Calculated properties

DFT (r2SCAN) predicts that ZnTe:Na (F-43m, N_Na = 2.8×10²⁰ cm⁻³, 1.56% of Zn sites) (without spin-orbit coupling, r2SCAN+rVV10 cell size and shape kept as before doping, periodically spaced neutral dopants) (remark: the same calculation in HSE06 missed its lab check) has a rise of the absorption edge of 0.173 eV, an optical effective mass of the holes of 0.567 m_e and a unscreened plasma energy of 0.822 eV.

transition-state theory with Eckart tunneling on PW6B95-D3(BJ)//ωB97X-D3(BJ) gives the gas-phase protolysis Mo((CH3)3CN)2Cl2 + N2H4 → Mo((CH3)3CN)2(NH2NH)Cl + HCl (remark: the same calculation in ωB97M-V missed its lab check on rates) a log10 of the rate constant in cm³ molecule⁻¹ s⁻¹ (100 °C, high-pressure limit) of -18.5, a log10 of the rate constant in cm³ molecule⁻¹ s⁻¹ (200 °C, high-pressure limit) of -17.6, a log10 of the rate constant in cm³ molecule⁻¹ s⁻¹ (300 °C, high-pressure limit) of -17.1 and a log10 of the rate constant in cm³ molecule⁻¹ s⁻¹ (400 °C, high-pressure limit) of -16.7.

r2SCAN-D4//rev-vdW-DF2 gives solid La(C5Me5)2(C5HMe4) (C5HMe4 has SMILES Cc1c(C)c(C)[cH-]c1C) (molecular crystal, space group P-1, 4 formula units per primitive cell, hypothetical packing copied from the Dy analogue) (remark: the same calculation in rev-vdW-DF2 missed its lab check on differences between like compounds) a static sublimation energy (no vibrations) of 129.1 kJ/mol, a sublimation enthalpy at 298 K (estimated as the static energy minus 2RT) of 124.2 kJ/mol and a D4 dispersion part of the static sublimation energy of 95.4 kJ/mol.

r2SCAN+rVV10 with HSE06 band edges predicts that I_S in 3R-molybdenum disulfide (space group R3m) (3a site, 3-fold coordinated by Mo, average neighbour distance 2.40 Å, with elemental reservoirs) (remark: not converged with the cell's size; not checked against measurements) has a formation energy with Fermi level in mid gap of 2.28 eV and a most stable charge with Fermi level in mid gap of 1 e.